Calculated properties

compound, space group, system, method, remark, result
Co3Ni2ZnSi9, C2/c, far pair, DFT (r2SCAN), -, density of states within about 0.4 eV of the Fermi level 0.301 states/eV per atom
Ta2Si, "I4/mcm, #140", "Ni_Ta defect, substituted fraction x = 1/16", DFT (PBEsol), -, density of states within about 0.4 eV of the Fermi level 0.578 states/eV per atom
ZrNbAlC, "P6_3mc, #186", -, DFT (r2SCAN), -, density of states within about 0.4 eV of the Fermi level 0.337 states/eV per atom
La3Te2S, P-3m1, "Br substituting for Te, 1 in 8", DFT (PBEsol), -, density of states within about 0.4 eV of the Fermi level 0.653 states/eV per atom
CaLa2Ag2Al7, "R3m, #160", -, r²SCAN-L, -, density of states within about 0.4 eV of the Fermi level 0.426 states/eV per atom
Ni4Ga3Ge, "R3, #146", -, hybrid DFT (HSE06), -, density of states within about 0.4 eV of the Fermi level 0.206 states/eV per atom
Ta3WCr8, "P3m1, #156", "Mn_Cr defect (site 2 of 4), substituted fraction x = 1/24", DFT (PBEsol), -, density of states within about 0.4 eV of the Fermi level 1.142 states/eV per atom
Ti2PSb, "P6_3/mmc, #194", "Ge_Sb defect, substituted fraction x = 1/8", DFT (PBEsol), -, density of states within about 0.4 eV of the Fermi level 0.523 states/eV per atom
HfTa5Ir10, P2/m, -, hybrid DFT (HSE06), -, density of states within about 0.4 eV of the Fermi level 0.417 states/eV per atom
FeRh2Pt9, "P4/mmm, #123", "Ru_Fe defect, substituted fraction x = 1/4", DFT (PBEsol), doubtful, density of states within about 0.4 eV of the Fermi level 1.380 states/eV per atom; spin polarisation near the Fermi level -2.81 %; net spin moment of the cell 10.71 μB; largest spin moment on one atom 3.259 μB
Y3PBi2, P-3m1, "neutral P-on-Bi antisite, 24-atom cell", DFT (PBEsol), -, density of states within about 0.4 eV of the Fermi level 0.255 states/eV per atom
ZrPdAg, P4/nmm, "V substituting for Zr, 1 in 8", DFT (r2SCAN), -, density of states within about 0.4 eV of the Fermi level 0.537 states/eV per atom
alpha-Ta2C, "P-3m1, #164", -, DFT (r2SCAN), -, density of states within about 0.4 eV of the Fermi level 0.246 states/eV per atom
Hf2Zr4Pt3AuNi2Al6, "Cm, #8", -, HSEsol, -, density of states within about 0.4 eV of the Fermi level 0.270 states/eV per atom
Mg4Sc4CoPd15Ga8, Imm2, -, DFT (PBEsol), -, density of states within about 0.4 eV of the Fermi level 0.496 states/eV per atom; spin polarisation near the Fermi level -1.63 %; largest spin moment on one atom 0.412 μB
Sc10Ga3As3, "P-62m, #189", -, LAK, "doubtful: the average over energy may be far from the value at the Fermi level itself, and can even change the other way", density of states within about 0.4 eV of the Fermi level 0.584 states/eV per atom